Calculated properties

We ran r2SCAN+rVV10 on a loss peak (mostly the O-H stretch of OH bonded to Hf; the lower in wavenumber of 2 such) in the infrared difference spectrum (after less before, reacting groups only, field normal to the surface, 20 cm-1 line width) of the step O-H* + O-Hf(OH)3* → (O)2Hf(OH)2* + H2O (earlier: HfCl4 binds at O-H and loses Cl as HCl, then H2O replaces the grafted group's Cl with OH, releasing HCl (three times)) on amorphous SiO2 with 4.1 OH per nm² (1.5 nm² cell) (remark: not checked against measurements; one small patch, and a learned potential made the glass; the product may have lower forms) and found that its loss of infrared intensity per cell, expressed as that of a single line of equal height is 41 km/mol.
When a loss peak (mostly the C-H stretch of CH3 bonded to N; the highest in wavenumber of 3 such) in the infrared difference spectrum (after less before, reacting groups only, field normal to the surface, 20 cm-1 line width) of the step NMe2* → NMe* + CH3* (earlier: NMe2 is adsorbed alone) on clean (0001) surface of ruthenium (cell covering 1.0 square nanometres) is calculated with r2SCAN+rVV10 (remark: not checked against measurements; the product may have lower forms), the loss of infrared intensity per cell, expressed as that of a single line of equal height is 40 km/mol.
When a loss peak (mostly the N-H stretch of weakly hydrogen-bonded NH bonded to two Si) in the infrared difference spectrum (after less before, reacting groups only, field normal to the surface, 20 cm-1 line width) of the step N-H* + Ru(EtCp)(dmpd) → N-Ru(EtCp)* + Hdmpd (dmpd = 2,4-dimethylpentadienyl) on (0001) face of beta-Si3N4 carrying 6.0 NH2 sites and 6.0 NH sites per nm² (cell covering 1.5 square nanometres) is calculated with r2SCAN+rVV10 (remark: not checked against measurements; the product may have lower forms), the loss of infrared intensity per cell, expressed as that of a single line of equal height is 6.7 km/mol.
When a loss peak (mostly the O-H stretch of OH bonded to Si) in the infrared difference spectrum (after less before, reacting groups only, field normal to the surface, 20 cm-1 line width) of the step O-H* + HfCl4 → O-HfCl3* + HCl on OH-functionalized Si(111) surface with one group bonded to each top-layer Si (cell covering 1.2 square nanometres) is calculated with r2SCAN+rVV10 (remark: not checked against measurements; an idealized termination; the product may have lower forms), the loss of infrared intensity per cell, expressed as that of a single line of equal height is 90 km/mol.